We ran LAK on r2SCAN geometries on a Zn atom (neighbours O at 1.99, 2.04 and 2.06 Å; H at 1.71 Å; nearest metal Ga at 3.13 Å; 1.71 Å from the defect) at an O vacancy holding one H (charge 0; as H on metal; the missing O was bonded to 4 Zn; nearest metals Zn at 2.0 Å, Zn at 2.0 Å, Zn at 2.0 Å, Zn at 2.2 Å and Zn at 3.2 Å) in a-InGaZnO (In:Ga:Zn = 1:3:6) (remark: a learned potential made the glass; it may ionize in a larger cell; this form is never the stable one in HSE06) and found that its atomic s spin population ρs in the PAW sphere is -0.005 electrons, its α minus β p-electron population in the atom's PAW sphere is 0.000 electrons and its d-orbital spin population in the atom's PAW sphere is 0.009 electrons.
We ran LAK on r2SCAN geometries on an H atom (nearest O at 0.967 and 2.61 Å; its O has Zn at 1.95 Å (which has 3 O), Zn at 2.07 Å (4 O), In at 2.58 Å (5 O)) at an O vacancy holding two H (charge +1; as one H on metal and a hydroxyl; the missing O was bonded to 1 In, 1 Ga and 1 Zn; nearest metals Ga at 1.7 Å, Zn at 2.0 Å, Zn at 2.9 Å, In at 3.0 Å and In at 3.6 Å) in amorphous InGaZnO4 of low density (5.24 g/cm³) (remark: a learned potential made the glass) and found that its atomic s spin population ρs in the PAW sphere is 0.000 electrons.
When a Ga atom (neighbours O at 1.87, 1.90, 1.99 and 2.01 Å; nearest metal Ga at 2.75 Å; 2.1 Å from the defect) with the most spin in its sphere at interstitial H (charge 0; as a hydroxyl; nearest metals Ga at 2.1 Å, Ga at 2.5 Å, Ga at 2.6 Å, Ga at 3.0 Å and Ga at 3.0 Å) in amorphous Ga2O3 is calculated with LAK on r2SCAN geometries (remark: a learned potential made the glass; it may ionize in a larger cell; this form is never the stable one in HSE06), the atomic s spin population ρs in the PAW sphere is 0.132 electrons, the α minus β p-electron population in the atom's PAW sphere is 0.101 electrons and the d-orbital spin population in the atom's PAW sphere is 0.010 electrons.
When an O atom (neighbours Zn at 1.90 Å (which has 4 O), Zn at 2.06 Å (4 O), In at 2.23 Å (6 O), Zn at 2.26 Å (4 O); H at 2.28 Å; 2.28 Å from the defect) with the most spin in its sphere at interstitial H (charge 0; as H on metal; nearest metals Zn at 1.7 Å, Zn at 1.8 Å, In at 2.8 Å, Zn at 2.9 Å and Zn at 3.3 Å) in amorphous In-Zn-O with In:Zn = 1:2 is calculated with LAK on r2SCAN geometries (remark: a learned potential made the glass; the structure isn't a minimum in HSE06; this form is never the stable one in HSE06), the atomic s spin population ρs in the PAW sphere is 0.007 electrons and the α minus β p-electron population in the atom's PAW sphere is 0.226 electrons.
When a Zn atom (neighbours O at 1.96, 1.97, 1.97 and 2.14 Å; H at 1.73 Å; nearest metal Zn at 2.65 Å; 1.73 Å from the defect) at interstitial H (charge 0; as H on metal; nearest metals Zn at 1.7 Å, Zn at 1.7 Å, In at 3.0 Å, Ga at 3.3 Å and Zn at 3.7 Å) in a-InGaZnO (In:Ga:Zn = 5:1:6) is calculated with HSE06 on r2SCAN geometries (remark: a learned potential made the glass; the structure isn't a minimum in HSE06; this form is never the stable one in HSE06), the atomic s spin population ρs in the PAW sphere is -0.012 electrons, the α minus β p-electron population in the atom's PAW sphere is -0.007 electrons and the d-orbital spin population in the atom's PAW sphere is 0.084 electrons.
When a Zn atom (neighbours O at 1.93, 2.02, 2.03 and 2.32 Å; H at 1.82 Å; nearest metal Ga at 2.96 Å; 1.82 Å from the defect) at an O vacancy holding one H (charge 0; as H on metal; the missing O was bonded to 1 In, 1 Ga and 1 Zn; nearest metals Zn at 1.8 Å, Ga at 1.8 Å, In at 2.5 Å, Ga at 3.1 Å and Zn at 3.2 Å) in a-InGaZnO (In:Ga:Zn = 1:3:2) is calculated with LAK on r2SCAN geometries (remark: a learned potential made the glass; this form is never the stable one in HSE06), the atomic s spin population ρs in the PAW sphere is 0.007 electrons, the α minus β p-electron population in the atom's PAW sphere is 0.007 electrons and the d-orbital spin population in the atom's PAW sphere is 0.006 electrons.
When a Ga atom (neighbours O at 1.82, 1.84 and 1.85 Å; nearest metal In at 2.96 Å; 2.19 Å from the defect) at an O vacancy holding one H (charge 0; as H on metal; the missing O was bonded to 2 In and 2 Ga; nearest metals In at 1.7 Å, Zn at 1.8 Å, Ga at 2.2 Å, Ga at 3.2 Å and Ga at 3.6 Å) in a-InGaZnO (In:Ga:Zn = 2:3:1) is calculated with r2SCAN meta-GGA (remark: a learned potential made the glass; it may ionize in a larger cell; this form is never the stable one in HSE06), the atomic s spin population ρs in the PAW sphere is 0.033 electrons, the α minus β p-electron population in the atom's PAW sphere is 0.052 electrons and the d-orbital spin population in the atom's PAW sphere is 0.019 electrons.
We ran r2SCAN meta-GGA on an In atom (neighbours O at 2.06, 2.08, 2.19 and 2.26 Å; H at 1.81 Å; nearest metal Zn at 2.85 Å; 1.81 Å from the defect) at an O vacancy holding two H (charge +1; as two H on metals; the missing O was bonded to 1 In and 3 Zn; nearest metals Zn at 1.8 Å, Zn at 2.1 Å, In at 2.1 Å, Zn at 2.6 Å and Zn at 3.5 Å) in amorphous In-Ga-Zn oxide (In:Ga:Zn = 1:1:2) (remark: a learned potential made the glass; this form is never the stable one in HSE06) and found that its atomic s spin population ρs in the PAW sphere is 0.010 electrons, its α minus β p-electron population in the atom's PAW sphere is 0.022 electrons and its d-orbital spin population in the atom's PAW sphere is 0.011 electrons.
When an In atom (neighbours O at 2.08, 2.10, 2.20, 2.21, 2.24 and 2.35 Å; nearest metal In at 3.15 Å; 4.95 Å from the defect) at an O vacancy (charge +1; the missing O was bonded to 3 Ga; nearest metals Ga at 1.9 Å, Ga at 2.2 Å, Ga at 2.2 Å, Ga at 3.3 Å and In at 3.3 Å) in amorphous In-Ga oxide (In:Ga = 1:1) is calculated with HSE06 on r2SCAN geometries (remark: a learned potential made the glass; it may ionize in a larger cell; this form is never the stable one in HSE06), the atomic s spin population ρs in the PAW sphere is 0.005 electrons, the α minus β p-electron population in the atom's PAW sphere is 0.003 electrons and the d-orbital spin population in the atom's PAW sphere is 0.001 electrons.
We ran LAK on r2SCAN geometries on an In atom (neighbours O at 2.10, 2.11, 2.14, 2.19 and 2.21 Å; nearest metal Ga at 3.02 Å; 6.35 Å from the defect) at interstitial H (charge 0; as H on metal; nearest metals Zn at 1.7 Å, Zn at 2.6 Å, Ga at 2.9 Å, Ga at 3.2 Å and Zn at 3.3 Å) in a-InGaZnO (In:Ga:Zn = 1:2:1) (remark: a learned potential made the glass; the structure isn't a minimum in HSE06; this form is never the stable one in HSE06) and found that its atomic s spin population ρs in the PAW sphere is 0.001 electrons, its α minus β p-electron population in the atom's PAW sphere is 0.001 electrons and its d-orbital spin population in the atom's PAW sphere is 0.000 electrons.
We ran HSE06 on r2SCAN geometries on an O atom (neighbours Ga at 1.90 Å (which has 4 O), Zn at 1.96 Å (3 O), Zn at 1.99 Å (3 O), Zn at 2.00 Å (4 O); 2.55 Å from the defect) at an O vacancy (charge +1; the missing O was bonded to 1 Ga and 3 Zn; nearest metals Zn at 1.9 Å, Zn at 1.9 Å, Ga at 2.0 Å, Zn at 2.1 Å and Zn at 3.7 Å) in amorphous Ga-Zn-O with Ga:Zn = 1:1 (remark: a learned potential made the glass; this form is never the stable one in HSE06) and found that its atomic s spin population ρs in the PAW sphere is 0.007 electrons and its α minus β p-electron population in the atom's PAW sphere is 0.049 electrons.
When an In atom (neighbours O at 2.11, 2.12, 2.12 and 2.18 Å; nearest metal In at 3.17 Å; 3.79 Å from the defect) at an O vacancy holding one H (charge 0; as H on metal; the missing O was bonded to 1 In, 1 Ga and 1 Zn; nearest metals Zn at 1.9 Å, Ga at 1.9 Å, In at 2.2 Å, Ga at 3.3 Å and Ga at 3.8 Å) in amorphous In-Ga-Zn oxide (In:Ga:Zn = 3:2:1) is calculated with HSE06 on r2SCAN geometries (remark: a learned potential made the glass; this form is never the stable one in HSE06), the atomic s spin population ρs in the PAW sphere is 0.067 electrons, the α minus β p-electron population in the atom's PAW sphere is 0.040 electrons and the d-orbital spin population in the atom's PAW sphere is 0.010 electrons.
We ran LAK on r2SCAN geometries on an In atom (neighbours O at 2.08, 2.09, 2.15, 2.20 and 2.32 Å; nearest metal Zn at 2.99 Å; 4.6 Å from the defect) at an O vacancy (charge +1; the missing O was bonded to 2 In and 2 Zn; nearest metals In at 1.8 Å, Zn at 1.8 Å, Zn at 2.4 Å, In at 2.4 Å and Zn at 3.7 Å) in amorphous In-Ga-Zn oxide (In:Ga:Zn = 2:1:3) (remark: a learned potential made the glass; it may ionize in a larger cell; this form is never the stable one in HSE06) and found that its atomic s spin population ρs in the PAW sphere is 0.005 electrons, its α minus β p-electron population in the atom's PAW sphere is 0.002 electrons and its d-orbital spin population in the atom's PAW sphere is 0.001 electrons.
When an O atom (neighbours Zn at 1.91 Å (which has 4 O), Zn at 1.96 Å (4 O), Zn at 2.01 Å (4 O), Zn at 2.02 Å (4 O); 3.06 Å from the defect) at an O vacancy (charge +1; the missing O was bonded to 4 Zn; nearest metals Zn at 2.0 Å, Zn at 2.0 Å, Zn at 2.1 Å, Zn at 2.2 Å and Zn at 2.8 Å) in amorphous Ga-Zn-O with Ga:Zn = 1:5 is calculated with HSE06 on r2SCAN geometries (remark: a learned potential made the glass; it may ionize in a larger cell; this form is never the stable one in HSE06), the atomic s spin population ρs in the PAW sphere is 0.006 electrons and the α minus β p-electron population in the atom's PAW sphere is 0.031 electrons.
When an O atom (neighbours Zn at 2.00 Å (which has 4 O), In at 2.08 Å (4 O), In at 2.17 Å (5 O), In at 2.31 Å (6 O); 2.79 Å from the defect) at an O vacancy (charge +1; the missing O was bonded to 3 In; nearest metals In at 1.9 Å, In at 2.1 Å, In at 2.2 Å, Zn at 3.5 Å and Zn at 3.6 Å) in amorphous In-Zn-O with In:Zn = 2:1 is calculated with r2SCAN meta-GGA (remark: a learned potential made the glass; the structure isn't a minimum in HSE06; it may ionize in a larger cell; this form is never the stable one in HSE06), the atomic s spin population ρs in the PAW sphere is 0.006 electrons and the α minus β p-electron population in the atom's PAW sphere is 0.046 electrons.
We ran r2SCAN meta-GGA on an O atom (neighbours Ga at 1.87 Å (which has 5 O), Zn at 1.87 Å (4 O), Ga at 1.88 Å (3 O); 3.17 Å from the defect) at an O vacancy (charge +1; the missing O was bonded to 3 Ga; nearest metals Ga at 2.0 Å, Ga at 2.4 Å, Ga at 2.5 Å, Ga at 3.1 Å and Zn at 3.5 Å) in amorphous Ga-Zn-O with Ga:Zn = 5:1 (remark: a learned potential made the glass; this form is never the stable one in HSE06) and found that its atomic s spin population ρs in the PAW sphere is 0.007 electrons and its α minus β p-electron population in the atom's PAW sphere is 0.067 electrons.
When a Ga atom (neighbours O at 1.87, 1.88, 1.91, 1.91 and 2.09 Å; nearest metal Ga at 2.86 Å; 4.74 Å from the defect) at an O vacancy holding one H (charge 0; as H on metal; the missing O was bonded to 3 Ga; nearest metals Ga at 1.9 Å, Ga at 1.9 Å, Ga at 2.0 Å, Ga at 3.1 Å and Ga at 3.6 Å) in amorphous In-Ga-O with In:Ga = 1:5 is calculated with r2SCAN meta-GGA (remark: a learned potential made the glass; this form is never the stable one in HSE06), the atomic s spin population ρs in the PAW sphere is 0.004 electrons, the α minus β p-electron population in the atom's PAW sphere is 0.001 electrons and the d-orbital spin population in the atom's PAW sphere is 0.001 electrons.
When a Ga atom (neighbours O at 1.84, 1.87 and 1.88 Å; nearest metal In at 3.03 Å; 1.68 Å from the defect) with the most spin in its sphere at an O vacancy (charge +1; the missing O was bonded to 2 Ga and 1 Zn; nearest metals Ga at 1.7 Å, Zn at 2.0 Å, Ga at 2.3 Å, Zn at 3.0 Å and In at 3.1 Å) in amorphous In-Ga-Zn oxide (In:Ga:Zn = 2:1:2) is calculated with r2SCAN meta-GGA (remark: a learned potential made the glass; it may ionize in a larger cell; this form is never the stable one in HSE06), the atomic s spin population ρs in the PAW sphere is 0.105 electrons, the α minus β p-electron population in the atom's PAW sphere is 0.093 electrons and the d-orbital spin population in the atom's PAW sphere is 0.006 electrons.
We ran r2SCAN meta-GGA on a Zn atom (neighbours O at 1.94, 1.99 and 2.09 Å; H at 1.80 and 1.95 Å; nearest metal Zn at 2.96 Å; 1.8 Å from the defect) at an O vacancy holding two H (charge +1; as two H on metals; the missing O was bonded to 2 In and 2 Zn; nearest metals Zn at 2.0 Å, In at 2.0 Å, Zn at 2.2 Å, In at 2.9 Å and Ga at 3.0 Å) in a-InGaZnO (In:Ga:Zn = 1:1:4) (remark: a learned potential made the glass; the structure isn't a minimum in HSE06; this form is never the stable one in HSE06) and found that its atomic s spin population ρs in the PAW sphere is -0.007 electrons, its α minus β p-electron population in the atom's PAW sphere is -0.002 electrons and its d-orbital spin population in the atom's PAW sphere is 0.053 electrons.
When a Zn atom (neighbours O at 1.94, 1.95 and 2.00 Å; nearest metal Ga at 2.94 Å; 2.58 Å from the defect) at an O vacancy (charge +1; the missing O was bonded to 2 Ga and 2 Zn; nearest metals Ga at 2.2 Å, Ga at 2.3 Å, Zn at 2.4 Å, Zn at 2.6 Å and Ga at 3.5 Å) in amorphous Ga-Zn-O with Ga:Zn = 2:1 is calculated with HSE06 on r2SCAN geometries (remark: a learned potential made the glass; this form is never the stable one in HSE06), the atomic s spin population ρs in the PAW sphere is 0.019 electrons, the α minus β p-electron population in the atom's PAW sphere is 0.024 electrons and the d-orbital spin population in the atom's PAW sphere is 0.012 electrons.
When a Zn atom (neighbours O at 1.92, 1.92 and 2.04 Å; nearest metal Zn at 2.69 Å; 1.98 Å from the defect) at an O vacancy (charge +1; the missing O was bonded to 1 In and 3 Zn; nearest metals Zn at 2.0 Å, In at 2.0 Å, Zn at 2.3 Å, Zn at 2.4 Å and Zn at 3.6 Å) in amorphous In-Zn-O with In:Zn = 1:5 is calculated with r2SCAN meta-GGA (remark: a learned potential made the glass; this form is never the stable one in HSE06), the atomic s spin population ρs in the PAW sphere is 0.019 electrons, the α minus β p-electron population in the atom's PAW sphere is 0.033 electrons and the d-orbital spin population in the atom's PAW sphere is 0.011 electrons.
When a Zn atom (neighbours O at 1.94, 1.98, 2.02 and 2.06 Å; nearest metal Zn at 2.64 Å; 3.96 Å from the defect) at an O vacancy holding two H (charge +1; as two H on metals; the missing O was bonded to 1 In and 3 Zn; nearest metals In at 1.9 Å, Zn at 2.1 Å, Zn at 2.2 Å, Zn at 2.4 Å and In at 3.3 Å) in amorphous In-Zn-O with In:Zn = 1:3 is calculated with HSE06 on r2SCAN geometries (remark: a learned potential made the glass; the structure isn't a minimum in HSE06; this form is never the stable one in HSE06), the atomic s spin population ρs in the PAW sphere is -0.003 electrons, the α minus β p-electron population in the atom's PAW sphere is 0.000 electrons and the d-orbital spin population in the atom's PAW sphere is 0.008 electrons.
When a Zn atom (neighbours O at 1.88, 1.97 and 2.04 Å; nearest metal Zn at 2.82 Å; 2.09 Å from the defect) at an O vacancy (charge +1; the missing O was bonded to 1 In, 1 Ga and 2 Zn; nearest metals Zn at 2.1 Å, Zn at 2.1 Å, In at 2.5 Å, Ga at 2.9 Å and Ga at 3.2 Å) in a-InGaZnO (In:Ga:Zn = 3:1:2) is calculated with LAK on r2SCAN geometries (remark: a learned potential made the glass; it may ionize in a larger cell; this form is never the stable one in HSE06), the atomic s spin population ρs in the PAW sphere is 0.037 electrons, the α minus β p-electron population in the atom's PAW sphere is 0.035 electrons and the d-orbital spin population in the atom's PAW sphere is 0.006 electrons.
When an In atom (neighbours O at 2.11, 2.16, 2.18, 2.20, 2.24 and 2.28 Å; nearest metal Ga at 2.95 Å; 4.35 Å from the defect) at an O vacancy (charge +1; the missing O was bonded to 3 Ga; nearest metals Ga at 1.8 Å, Ga at 2.3 Å, Ga at 2.7 Å, Ga at 2.9 Å and Ga at 3.0 Å) in amorphous In-Ga oxide (In:Ga = 1:2) is calculated with r2SCAN meta-GGA (remark: a learned potential made the glass; it may ionize in a larger cell; this form is never the stable one in HSE06), the atomic s spin population ρs in the PAW sphere is 0.003 electrons, the α minus β p-electron population in the atom's PAW sphere is 0.000 electrons and the d-orbital spin population in the atom's PAW sphere is 0.000 electrons.
We ran LAK on r2SCAN geometries on an In atom (neighbours O at 2.05, 2.12, 2.18 and 2.19 Å; H at 1.72 Å; nearest metal In at 3.02 Å; 1.72 Å from the defect) at an O vacancy holding one H (charge 0; as H on metal; the missing O was bonded to 3 In and 1 Ga; nearest metals Ga at 1.6 Å, In at 2.3 Å, In at 2.5 Å, In at 3.6 Å and Ga at 3.8 Å) in a-InGaZnO (In:Ga:Zn = 3:1:1) (remark: a learned potential made the glass; it may ionize in a larger cell; this form is never the stable one in HSE06) and found that its atomic s spin population ρs in the PAW sphere is -0.006 electrons, its α minus β p-electron population in the atom's PAW sphere is 0.000 electrons and its d-orbital spin population in the atom's PAW sphere is 0.008 electrons.
We ran HSE06 on r2SCAN geometries on an O atom (neighbours Ga at 1.85 Å (which has 4 O), Ga at 1.89 Å (5 O), Zn at 1.97 Å (4 O); H at 2.25 Å; 2.25 Å from the defect) at interstitial H (charge 0; as H on metal; nearest metals Zn at 1.8 Å, Zn at 2.3 Å, Zn at 2.4 Å, Ga at 2.7 Å and Ga at 2.8 Å) in amorphous Ga-Zn-O with Ga:Zn = 1:2 (remark: a learned potential made the glass; the structure isn't a minimum in HSE06; this form is never the stable one in HSE06) and found that its atomic s spin population ρs in the PAW sphere is 0.004 electrons and its α minus β p-electron population in the atom's PAW sphere is 0.071 electrons.
When an O atom (neighbours Ga at 1.82 Å (which has 4 O), Ga at 1.89 Å (4 O), In at 2.31 Å (4 O); 2.71 Å from the defect) at an O vacancy (charge +1; the missing O was bonded to 1 In and 2 Ga; nearest metals In at 1.2 Å, Ga at 2.6 Å, Ga at 3.1 Å, Ga at 3.3 Å and Zn at 3.4 Å) in amorphous In-Ga-Zn oxide (In:Ga:Zn = 1:4:1) is calculated with r2SCAN meta-GGA (remark: a learned potential made the glass; this form is never the stable one in HSE06), the atomic s spin population ρs in the PAW sphere is 0.011 electrons and the α minus β p-electron population in the atom's PAW sphere is 0.057 electrons.
We ran r2SCAN meta-GGA on a Ga atom (neighbours O at 1.79, 1.80 and 1.82 Å; nearest metal In at 2.96 Å; 1.85 Å from the defect) at an O vacancy (charge +1; the missing O was bonded to 2 In and 1 Ga; nearest metals Ga at 1.8 Å, In at 2.1 Å, In at 2.4 Å, In at 2.8 Å and Ga at 3.4 Å) in a-InGaZnO (In:Ga:Zn = 2:1:1) (remark: a learned potential made the glass; this form is never the stable one in HSE06) and found that its atomic s spin population ρs in the PAW sphere is 0.015 electrons, its α minus β p-electron population in the atom's PAW sphere is 0.045 electrons and its d-orbital spin population in the atom's PAW sphere is 0.017 electrons.